Computed values

At the RPBE-D3//r²SCAN+rVV10 level, CF adsorbed on the fluorinated m-HfO2(-111) surface with a surface F density of 18.3 nm⁻² (coverage 0.76 per nm², reacted: CF2 (with F from the surface, on Hf)) (remark: not checked against measurements; the surface is metastable, as it has a lower form; other products may be lower) shows an adsorption energy of the reacted state relative to the gas-phase molecule (negative if exothermic) of -1.10 eV. According to vdW-DF2, W(110) with adsorbed SiI4 and no other surface species or termination layer (coverage 0.88 per nm², reacted: split into Si (on W) and 4 × I (on W), 4 I-Si bonds opened) (remark: the same calculation in r2SCAN+rVV10 missed its lab check) has an adsorption energy of the reacted state relative to the gas-phase molecule (negative if exothermic) of -6.29 eV. According to rev-vdW-DF2//r²SCAN+rVV10, NH3 adsorbed on GaN(0001), with three Cl for every four top Ga atoms (coverage 0.95 per nm², reacted: its N on 1 Ga, Cl came loose from the slab, and in the surface 4 Ga-Cl bonds opened and 1 Ga-Cl bond formed) (remark: not checked against measurements; the slab has an unscreened polarization field; other products may be lower) has an adsorption energy of the reacted state relative to the gas-phase molecule (negative if exothermic) of -1.22 eV. At the r²SCAN+rVV10 level, Cu(111) with adsorbed ZnCl2 and no other surface species or termination layer (coverage 1.14 per nm², reacted: split into ZnCl (on Cu) and Cl (on Cu), 1 Zn-Cl bond opened) (remark: this method missed its lab check; other products may be lower) shows an adsorption energy of the reacted state relative to the gas-phase molecule (negative if exothermic) of -1.96 eV. According to RPBE-D3//r²SCAN+rVV10, CF on am-Al2O3 with a surface OH concentration of 7.2×10¹⁴ cm⁻² (coverage 0.90 per nm², reacted: split into C (on O) and F (on Al), 1 C-F bond opened) (remark: not checked against measurements; one small patch, and a learned potential made the glass; the surface is metastable, as it has a lower form; other products may be lower) has an adsorption energy of the reacted state relative to the gas-phase molecule (negative if exothermic) of -2.26 eV. At the HSE06-D3//r²SCAN+rVV10 level, H2O2 adsorbed on bare InP(110) (coverage 0.68 per nm², reacted: split into O (on P) and OH2 (on In), 1 O-O and 1 O-H bonds opened and 1 O-H bond formed) (remark: the same calculation in r2SCAN+rVV10 missed its lab check; other products may be lower) shows an adsorption energy of the reacted state relative to the gas-phase molecule (negative if exothermic) of -4.11 eV. According to ωB97M-V//r²SCAN+rVV10, SO2 adsorbed on α-cristobalite SiO2(101) with 2.4 OSiMe3 and 2.4 OH per nm² (coverage 0.61 per nm², reacted: CH3SO2 (with CH3 from the surface, on Si)) (remark: not checked against measurements; one of several forms of this termination; other products may be lower) has an adsorption energy of the reacted state relative to the gas-phase molecule (negative if exothermic) of -1.29 eV. At the r²SCAN+rVV10 level, acetylacetone (enol) adsorbed on Si0.5Ge0.5(100), with OH on each dimer's Si and H on its Ge, on alternate sides of the row (coverage 0.82 per nm², reacted: 1 of its O on 1 Si, 1 of its C on 1 Ge, inserted into a surface bond, and in the surface 1 Ge-Si bond opened) (remark: not checked against measurements; one random arrangement of the alloy; other products may be lower) shows an adsorption energy of the reacted state relative to the gas-phase molecule (negative if exothermic) of -1.02 eV. At the RPBE-D3//r²SCAN+rVV10 level, MoO2Cl2 on a Si(100)-(2×1) slab whose dimers each hold one OH and one H, with all OH on the same side of the row (coverage 0.85 per nm², reacted: 1 of its O on 1 Si, its Mo on 1 Si, inserted into a surface bond, and in the surface 1 Si-Si bond opened) (remark: not checked against measurements; other products may be lower) shows an adsorption energy of the reacted state relative to the gas-phase molecule (negative if exothermic) of -1.08 eV. At the HSE06-D3//r²SCAN+rVV10 level, SiH2I2 adsorbed on bare bixbyite Y2O3(111) (coverage 0.52 per nm², reacted: split into SiH2I (on O and Y) and I (on Y), 1 I-Si bond opened) (remark: not checked against measurements; other products may be lower) shows an adsorption energy of the reacted state relative to the gas-phase molecule (negative if exothermic) of -4.72 eV. According to r²SCAN+rVV10, Ir(111) with adsorbed WCl6 and no other surface species or termination layer (coverage 0.98 per nm², reacted: split into WCl5 (on Ir) and Cl (on Ir), 1 W-Cl bond opened) (remark: this method missed its lab check; other products may be lower) has an adsorption energy of the reacted state relative to the gas-phase molecule (negative if exothermic) of -4.22 eV. At the r²SCAN+rVV10 level, hexafluorobutadiene adsorbed on bare β-Ga2O3(010) (coverage 0.73 per nm², reacted: split into F (on Ga) and C4F5 (on Ga and O), 1 C-F bond opened) (remark: not checked against measurements; the surface is metastable, as it has a lower form; other products may be lower) shows an adsorption energy of the reacted state relative to the gas-phase molecule (negative if exothermic) of -3.83 eV. At the rev-vdW-DF2 level, ZnEt2 adsorbed on bare β-Mo2N(001) (coverage 0.69 per nm², reacted: split into Zn (on Mo) and 2 × C2H5 (on Mo), 2 Zn-C bonds opened) (remark: the same calculation in r2SCAN+rVV10 missed its lab check; the surface is metastable, as it has a lower form; other products may be lower) shows an adsorption energy of the reacted state relative to the gas-phase molecule (negative if exothermic) of -2.27 eV. At the rev-vdW-DF2 level, Hf(OtBu)4 adsorbed on TiN(111), with a full layer of O in the places of the next N, and H on one O in three (coverage 0.62 per nm², reacted: HfC16H38O4 (with H2 from the surface, on O)) (remark: not checked against measurements; an idealized termination; other products may be lower) shows an adsorption energy of the reacted state relative to the gas-phase molecule (negative if exothermic) of -1.91 eV. At the r²SCAN+rVV10 level, MoF6 on am-InGaZnO4 with a surface OH concentration of 6.9×10¹⁴ cm⁻² (coverage 0.86 per nm², reacted: MoOF6 (with O from the surface, on In and Zn)) (remark: not checked against measurements; one small patch, and a learned potential made the glass; the surface is metastable, as it has a lower form; other products may be lower) shows an adsorption energy of the reacted state relative to the gas-phase molecule (negative if exothermic) of -2.56 eV. At the ωB97M-V//r²SCAN+rVV10 level, H2S adsorbed on bare diamond(100), with symmetric dimers (2×1) (coverage 0.99 per nm², reacted: split into SH (on C) and H (on C), 1 S-H bond opened) (remark: the same calculation in r2SCAN+rVV10 missed its lab check; other products may be lower) shows an adsorption energy of the reacted state relative to the gas-phase molecule (negative if exothermic) of -2.57 eV. At the ωB97M-V//r²SCAN+rVV10 level, H2S adsorbed on bare anatase TiO2(001) (coverage 0.78 per nm², reacted: split into SH (on Ti) and H (on O), 1 S-H bond opened) (remark: not checked against measurements; the real surface's reconstruction is left out; other products may be lower) shows an adsorption energy of the reacted state relative to the gas-phase molecule (negative if exothermic) of -1.57 eV. At the vdW-DF2 level, Co(0001) with adsorbed WCl6 and no other surface species or termination layer (coverage 1.19 per nm², reacted: split into WCl4 (on Co) and 2 × Cl (on Co), 2 W-Cl bonds opened) (remark: the same calculation in r2SCAN+rVV10 missed its lab check; other products may be lower) shows an adsorption energy of the reacted state relative to the gas-phase molecule (negative if exothermic) of -3.46 eV. According to vdW-DF2, SiMe3(OMe) adsorbed on bare RuO2(110) (coverage 0.85 per nm², reacted: split into SiC3H9 (on O) and CH3O (on Ru), 1 Si-O bond opened) (remark: the same calculation in r2SCAN+rVV10 missed its lab check; other products may be lower) has an adsorption energy of the reacted state relative to the gas-phase molecule (negative if exothermic) of -1.93 eV. According to vdW-DF2, Mo(110) with adsorbed PH3 and no other surface species or termination layer (coverage 0.89 per nm², reacted: split into P (on Mo) and 3 × H (on Mo), 3 P-H bonds opened) (remark: the same calculation in r2SCAN+rVV10 missed its lab check; other products may be lower) has an adsorption energy of the reacted state relative to the gas-phase molecule (negative if exothermic) of -3.38 eV. At the r²SCAN+rVV10 level, Ru(0001) with adsorbed HCOOH and no other surface species or termination layer (coverage 0.99 per nm², reacted: split into CHO2 (on Ru) and H (on Ru), 1 C-H bond opened) (remark: this method missed its lab check; other products may be lower) shows an adsorption energy of the reacted state relative to the gas-phase molecule (negative if exothermic) of -1.62 eV. According to rev-vdW-DF2, the O3/CoSi2(111) adsorption system, bare substrate with Si-Co-Si trilayer termination (coverage 0.91 per nm², reacted: split into 2 × O (on Si) and O (on Co and Si), 2 O-O bonds opened) (remark: not checked against measurements; other products may be lower) has an adsorption energy of the reacted state relative to the gas-phase molecule (negative if exothermic) of -10.96 eV. At the r²SCAN+rVV10 level, HCl adsorbed on bare wurtzite ZnO(10-10) (coverage 0.75 per nm², reacted: split into Cl (on Zn) and H (on O), 1 Cl-H bond opened) (remark: not checked against measurements) shows an adsorption energy of the reacted state relative to the gas-phase molecule (negative if exothermic) of -2.22 eV. At the rev-vdW-DF2 level, Br2 adsorbed on bare C54-TiSi2(001) (coverage 0.64 per nm², reacted: split into 2 × Br (on Ti), 1 Br-Br bond opened) (remark: not checked against measurements; the thin slab distorts; the surface is metastable, as it has a lower form) shows an adsorption energy of the reacted state relative to the gas-phase molecule (negative if exothermic) of -5.06 eV. At the RPBE level, Rh(111) with adsorbed SiH3 and no other surface species or termination layer (coverage 1.01 per nm², reacted: split into SiH (on Rh) and 2 × H (on Rh), 2 Si-H bonds opened) (remark: the same calculation in r2SCAN+rVV10 missed its lab check) shows an adsorption energy of the reacted state relative to the gas-phase molecule (negative if exothermic) of -3.85 eV. According to r²SCAN+rVV10, SiH3Cl on unpassivated RuAl(110) (coverage 1.00 per nm², reacted: split into SiH (on Ru), 2 × H (on Ru) and Cl (on Al and Ru), 2 Si-H and 1 Si-Cl bonds opened) (remark: this method missed its lab check; other products may be lower) has an adsorption energy of the reacted state relative to the gas-phase molecule (negative if exothermic) of -4.24 eV. According to rev-vdW-DF2, InMe3 adsorbed on bare θ-TaN(0001), ending in Ta (coverage 1.12 per nm², reacted: split into InCH3 (on Ta), CH2 (on Ta), H (on Ta) and CH3 (on Ta), 2 In-C and 1 C-H bonds opened) (remark: the same calculation in r2SCAN+rVV10 missed its lab check; the surface is metastable, as it has a lower form; other products may be lower) has an adsorption energy of the reacted state relative to the gas-phase molecule (negative if exothermic) of -6.91 eV. According to r²SCAN+rVV10, WCl6 on bare NiSi(010), Miller indices referred to the Pnma cell with b as the short axis (coverage 0.89 per nm², reacted: split into WCl4 (on Ni and Si) and 2 × Cl (on Si), 2 W-Cl bonds opened) (remark: not checked against measurements; the thin slab distorts; the surface is metastable, as it has a lower form; other products may be lower) has an adsorption energy of the reacted state relative to the gas-phase molecule (negative if exothermic) of -5.02 eV. At the vdW-DF2 level, CF adsorbed on bare NiAl(110) (coverage 1.08 per nm², reacted: split into C (on Al and Ni) and F (on Al), 1 C-F bond opened) (remark: the same calculation in r2SCAN+rVV10 missed its lab check; other products may be lower) shows an adsorption energy of the reacted state relative to the gas-phase molecule (negative if exothermic) of -5.20 eV. According to HSE06-D3//r²SCAN+rVV10, acetylacetone (enol) adsorbed on bare bixbyite In2O3(111) (coverage 0.56 per nm², reacted: split into C5H7O2 (on In) and H (on O), 1 O-H bond opened) (remark: other products may be lower) has an adsorption energy of the reacted state relative to the gas-phase molecule (negative if exothermic) of -2.65 eV. According to r²SCAN+rVV10, BuSH adsorbed on hydroxylated monoclinic ZrO2(-111), with 4.5 bridging OH per nm² (coverage 0.75 per nm², reacted: split into C4H9S (on Zr) and H (on O), 1 S-H bond opened) (remark: not checked against measurements; other products may be lower) has an adsorption energy of the reacted state relative to the gas-phase molecule (negative if exothermic) of -1.28 eV. At the RPBE-D3//r²SCAN+rVV10 level, SnCl4 adsorbed on bare Ge(100), with buckled dimers (p(2×2)) (coverage 0.78 per nm², reacted: split into SnCl3 (on Ge) and Cl (on Ge), 1 Sn-Cl bond opened) (remark: the same calculation in r2SCAN+rVV10 missed its lab check; other products may be lower) shows an adsorption energy of the reacted state relative to the gas-phase molecule (negative if exothermic) of -2.65 eV.